{"compound": "CSi3", "space_group": "#115", "method": "GFN1-xTB (tight binding)", "bulk modulus [GPa]": 129}
{"compound": "ordered Sn0.5Si0.5O2", "space_group": "#20", "method": "DFT-LDA", "remark": "doubtful: it includes the strain energy of another functional's geometry", "formation energy [eV/atom]": -2.27}
{"compound": "Cu2PbGeO4", "space_group": "P-3m1", "method": "DFT (r2SCAN)", "remark": "doubtful: it includes the strain energy of another functional's geometry", "formation energy [eV/atom]": -0.72}
{"compound": "AuGaTe2", "space_group": "#156", "system": "(0001) plane strained biaxially by +2%", "method": "optB88-vdW", "density of states within about 0.2 eV of the Fermi level [states/eV per atom]": 0.316, "energy relative to the unstrained cell [meV/atom]": 7.278, "mean in-plane stress, positive in tension [GPa]": 1.704}